Calculated properties

[r2SCAN meta-GGA] non-crystalline In2O3, In atom (neighbours O at 2.09, 2.15, 2.21, 2.30 and 2.49 Å; H at 1.75 Å; nearest metal In at 3.12 Å; 1.75 Å from the defect) at interstitial H (charge -1; as H on metal; nearest metals In at 1.8 Å, In at 2.3 Å, In at 2.5 Å, In at 2.5 Å and In at 3.2 Å) (remark: not checked against measurements; a learned potential made the glass; usually not the lowest form at this charge; without the cell's charged background, about 0.2 eV higher per unit of positive charge; with the core hole its sign may differ): In 1s BE shift (initial state only) vs. mean In BE of the defect-free film = -0.09 eV, defect-induced initial-state shift in the In 1s binding energy of the same atom = -0.11 eV
[r2SCAN+rVV10] amorphous hydrogenated silicon carbonitride (a-SiCN:H) containing 39 at.% hydrogen (Si36N22C28H54 model), reaction Si-C + CH3OH → Si-OCH3 + H-C of one molecule with one Si-C bond, product configuration for scission of one 1.87 Å bond selected as typical, originally with 1 N and 3 C on the attacked Si and 2 H and 2 Si on the outgoing C, whose other bonds lay at 105°, 113° and 117° to it (remark: the glass is a bond-switching model): distance of the departing carbon atom from the attacked silicon atom = 3.38 angstrom, Si–O_mol distance at the attacked Si = 1.65 angstrom, distance between the O of the molecule and the transferred H = 2.45 angstrom, r(leaving C···transferred H) = 1.08 angstrom
[unimolecular rate theory on ωB97M(2)//PBE0-D3(BJ)] gaseous ZrBr3, 10 Pa diluted in 100 Pa N2 (remark: the same calculation in ωB97M-V missed its lab check on main-group rates; a ground state's spin is unsure): upper-limit log10 k_tot (k_tot in s⁻¹), single-step unimolecular dissociation, all channels, 100 °C = -47.1, upper-limit log10 k_tot (k_tot in s⁻¹), single-step unimolecular dissociation, all channels, 200 °C = -34.4, upper-limit log10 k_tot (k_tot in s⁻¹), single-step unimolecular dissociation, all channels, 300 °C = -26.2, upper-limit log10 k_tot (k_tot in s⁻¹), single-step unimolecular dissociation, all channels, 400 °C = -20.5
[r2SCAN meta-GGA] a-In–Ga–Zn–O with cation ratio In:Ga:Zn = 1:4:1, O atom (bonded to 2 Ga and 1 Zn; 3.98 Å from the defect) at an O vacancy holding one H (charge +1; as H on metal; the missing O was bonded to 3 Ga; nearest metals Ga at 1.8 Å, Ga at 2.0 Å, Ga at 2.1 Å, Ga at 2.8 Å and Ga at 3.4 Å) (remark: such values missed their lab check; a learned potential made the glass): electric quadrupole coupling constant C_Q of the O-17 nucleus = 6.28 MHz, electric field gradient asymmetry parameter = 0.36
[r2SCAN+rVV10] Ru(0001) with 1 ML of H in fcc hollow sites, reaction BuSH → SBu* + H* (by S-H scission; BuSH = butanethiol), 1.01 nm² supercell: Bader charge of the reacting S atom at the transition state = -0.21 e, Bader charge of the reacting H atom at the transition state = 0.06 e
[ωB97M-V//ωB97X-D3(BJ)] the gas-phase dissociation Sn(CH2SiMe3)Cl3⁺ → Sn(CH2SiMe3)Cl2 + Cl⁺ (remark: not checked against measurements; the ion is at best metastable): ΔE_diss(0 K) = 7.20 eV
[r2SCAN with half a core hole] a-In–Ga–Zn–O with cation ratio In:Ga:Zn = 1:3:6, O atom (neighbours Ga at 1.83 Å (which has 4 O), Zn at 1.94 Å (4 O), In at 2.18 Å (5 O)), defect-free quenched configuration #3, spectral broadening 1 eV, measured ZnO peak used as the energy calibration standard (remark: not checked against measurements; a learned potential made the glass): σ_peak (O K-edge absorption, 1st of 2 peaks) = 1.01 Mb, O K-edge absorption cross section at the 2nd of 2 peaks = 1.31 Mb
[scalar-relativistic PBE0] an isolated pair of neutral Ca atoms, lowest electronic state found, head-on collision, by centre-of-mass energy (remark: not checked against measurements): distance of closest approach at 1 eV = 2.792 angstrom, distance of closest approach at 3 eV = 2.164 angstrom, distance of closest approach at 10 eV = 1.671 angstrom, distance of closest approach at 30 eV = 1.326 angstrom, distance of closest approach at 100 eV = 0.975 angstrom, distance of closest approach at 300 eV = 0.724 angstrom
[r2SCAN+rVV10//rev-vdW-DF2] decomposition of adsorbed CHNH2 to adsorbed CNH2 and adsorbed H on the silicon-terminated (10-11) face of hexagonal MoSi2 (remark: the same calculation in rev-vdW-DF2 missed its lab check): activation energy from the adsorbed reactant = 0.77 eV
[r2SCAN+rVV10] bare tungsten(110), full inhibitor layer of diethyl disulfide (bound by Et2S2 → 2 C2H5S*), in-plane cell area 1.48 nm², areal density of 2.7 molecules/nm²: mean d(S-W) of the bonds to the surface = 2.45 angstrom, mean net Bader charge of the largest adsorbed fragment per molecule = -0.62 e, shift in the slab cell's dipole moment on inhibitor coverage, relative to the uninhibited surface (positive end towards vacuum counted as positive) = 1.83 e Å
[ωB97M-V/SMD//B3LYP-D4] first transition state in the aqueous cleavage of the Si-N bond of SiCl(OH)2-NHSiH3 (a cluster model of nitride with leftover Cl) by F⁻, 3 further explicit waters, etchant at 1 mol/L, associative path; at this point: Si-F forms: Si-N WBO (bond to leaving group) = 0.79, intrinsic atomic orbital (IAO) charge on the Si center = 1.73 e, IAO charge q(N) of the leaving atom = -1.19 e, Wiberg bond order (WBO) of the forming silicon–fluorine bond = 0.13
[RPBE//rev-vdW-DF2] Ni2Al3 [P-3m1], (01-11) surface, outer planes as cut: Al/Ni/Al/Ni at depths of 0.0/0.4/0.9/1.4 Å, axes: 4.0 × 4.0 × 4.9 Å (remark: not checked against measurements): γ_surf = 1.51 J/m^2
[B3LYP-D4/C-PCM] reaction of HF with ZrF3–OZr(OH)3 (model compound for ZrO2) that cleaves the Zr–O linkage in aqueous solution, 3 additional explicit water molecules, 1 M etchant, pathway in which the metal first binds the incoming group (remark: this method missed its lab check; another path, with a much lower barrier, may be taken instead; the metal has fewer neighbors than in many solids, so may react far more easily than its film; the metal may hold too few waters; ωB97M-V's barriers on metals are below measured ones; forms with a further bridge, which can be much lower, were left out): ΔG(lower → upper point) at T = 25 °C using the barrier-determining pair from ωB97M-V = 55.3 kJ/mol
[rev-vdW-DF2//r2SCAN+rVV10] monoclinic ZrO2(-111), hydroxylated (4.5 bridging OH per nm²), reaction Ru(tmm)(CO)3 → Ru(tmm)(CO)2* + CO (Ru(tmm)(CO)3 = tricarbonyl(trimethylenemethane)ruthenium) at a full inhibitor layer of butanal (bound by butanal + H* → C4H9O*; 3.0 per nm²), less one molecule per cell,, 1.33 nm² supercell (remark: not checked against measurements): saddle-point energy relative to the isolated reactants = 1.08 eV, transition-state energy relative to the adsorbed state = 1.86 eV, shift of the transition-state energy by the inhibitor, inhibited less uninhibited surface, each at its best site = 0.15 eV, energy of the adsorbed products relative to the separated reactants = 0.94 eV, ΔEr for non-interacting reactants going to non-interacting products = 0.87 eV
[PBEsol on r2SCAN geometries] Ni atom dissolved interstitially in amorphous SiO2, mean over the most stable site of each cell (remark: not checked against measurements; a learned potential made the glass; this method may prefer other sites): trap level Et − Ev (+/0) = 3.20 eV, trap level Et − Ev (0/-) = 4.37 eV
[TASK] O interstitial near the amorphous Al2O3/amorphous InGaZnO4 interface, z = 0.5 Å into a-InGaZnO4 (z = 0 at interface 1), nearest bonded atoms 1 O at q = +2, 2 Ga and 1 Zn at q = -2 (remark: one site in one model; the same calculation in HSE06 missed its lab check): defect effective U parameter centered on charge state +1 = 0.12 eV
[r2SCAN+rVV10] 2-atom Ta cluster on bare Ti-terminated TiN(111), most stable configuration found, no reaction with the surface (remark: this method missed its lab check; the program warned about an electronic state; the slab's magnetism may be an artefact): binding energy per atom relative to isolated adatoms (positive = bound) = 0.53 eV, reaction energy for cluster(N) → cluster(N−1) + isolated adatom, all adsorbed = 1.05 eV, energy per metal atom referenced to the bulk phase of the metal = 1.56 eV, per-atom atomization energy of the supported cluster, to free atoms and the bare surface = 6.74 eV
[ωB97X-D3(BJ)] gaseous CFBrI2⁺, doublet, rearranged, cation of: bromofluorodiiodomethane: energy of zero-point vibrations = 0.246 eV, harmonic frequency of the softest vibrational mode = 115 1/cm, highest harmonic frequency = 1181 1/cm
[r2SCAN on r2SCAN+rVV10 geometries] antipolar Pbca HfO2 (100) slab in vacuum (4 cation layers), 10.0 x 5.2 x 5.0 Å reference cell for hkl, uncovered surfaces (remark: not checked against measurements): E(parent bulk) − E(monoclinic P21/c bulk) = 44.1 meV per cation
[harmonic transition-state theory on optB88-vdW//rev-vdW-DF2] the reaction SiC* → C* + Si* on Al/Rh-terminated RhAl(110) (remark: the same calculation in rev-vdW-DF2 missed its lab check on barriers; the saddle has no imaginary mode on a rigid slab): log10(k1/s⁻¹), forward step, T = 200 °C = 4.6, log10(k1/s⁻¹), forward step, T = 300 °C = 6.0, log10(k1/s⁻¹), forward step, T = 400 °C = 7.1, log10 of the backward rate constant in site⁻¹ s⁻¹ at 300 °C and unit coverages = 9.2
[LAK with a full core hole on r2SCAN geometries] a-In–Ga–Zn–O with cation ratio In:Ga:Zn = 10:1:1, O atom (neighbours In at 2.08 Å (which has 4 O), Zn at 2.09 Å (5 O), In at 2.11 Å (5 O), In at 2.52 Å (6 O)), defect-free quenched configuration #3, spectral broadening 1 eV, measured ZnO peak used as the energy calibration standard (remark: such values missed their lab check; a learned potential made the glass): X-ray absorption onset E_onset at the O K edge (0.25 Mb criterion) = 531.12 eV, O K-edge XAS centroid (528–548 eV) = 538.18 eV, energy of the 1st of 4 peaks in the oxygen K-edge X-ray absorption spectrum = 533.2 eV, position of the 2nd of 4 oxygen K-edge absorption peaks = 534.6 eV, energy of the 3rd of 4 peaks in the O K-edge XAS spectrum = 536.5 eV, 4th peak energy in O K-XANES (of 4 peaks) = 543.6 eV
[ωB97M-V/SMD//B3LYP-D4 with no outer waters] aqueous [Si(C4H3O6)(OH)3]²⁻, trigonal bipyramidal, singlet, ligand bound by 1 alcohol O and 1 carboxyl O, protonated at alcohol O; ligand, in any protonation state: L-tartrate: intrinsic atomic orbital (IAO) charge of the Si atom = 1.87 e, intrinsic atomic orbital charge on the L-tartrate ligand = -2.25 e, average net charge per OH⁻ ligand from IAO population analysis = -0.54 e, IAO partial charge of the most positively charged hydrogen atom = 0.405 e
[transition-state theory on rev-vdW-DF2//r2SCAN+rVV10] clean germanium (001) surface with a 2×1 reconstruction, reaction Al (second layer) + Ge (top layer) → Al (top layer) + Ge (second layer) (direct exchange between the top two layers; the two bonded atoms swap places directly, with no adatom or vacancy to help), 2.56 nm² surface cell (remark: not checked against measurements; its electronic state is in doubt): base-10 logarithm of the barrier-crossing rate constant in s⁻¹ at 300 °C = 6.0, base-10 logarithm of the barrier-crossing rate constant in s⁻¹ at 400 °C = 7.2, base-10 logarithm of the barrier-crossing rate constant in s⁻¹ at 500 °C = 8.0
[HISS] V_In–H complex near the a-Al2O3/bixbyite In2O3(001) interface, 3.7 Å from interface 1, on the bixbyite In2O3 side (remark: one site in one model; not checked against measurements): H binding energy Eb (free-atom reference, positive if bound, EF at the bixbyite In2O3 CBM) = 4.52 eV